{"formula": "Ag-Au-Bi compound Ag2Au8Bi", "sg": "C2/m", "xc": "r2SCAN", "Fermi-level DOS projected onto Ag 4d orbitals (per eV per Ag atom)": 0.044, "Fermi-level DOS projected onto Au 5d orbitals (per eV per Au atom)": 0.077, "Fermi-level DOS projected onto Bi 6s orbitals (per eV per Bi atom)": 0.023, "Fermi-level DOS projected onto Bi 6p orbitals (per eV per Bi atom)": 0.61}
{"formula": "C10H8CoN8O2", "sg": "P-1", "xc": "r2SCAN+rVV10", "bulk modulus B0 [GPa]": 22}
{"formula": "Na2Ga2GeS6", "sg": "Fdd2", "xc": "r2SCAN", "elastic constant C11 [GPa]": 64.6, "elastic constant C12 [GPa]": 19.9, "elastic constant C13 [GPa]": 28.5, "elastic constant C22 [GPa]": 51.9, "elastic constant C23 [GPa]": 13.8, "elastic constant C33 [GPa]": 34.4}
{"formula": "Na-Au-Hg compound Na8AuHg2", "sg": "C2/m", "xc": "r2SCAN", "Bader volume averaged over Na sites [Å^3]": 13.0, "Bader volume averaged over Au sites [Å^3]": 66.6, "Bader volume averaged over Hg sites [Å^3]": 69.3}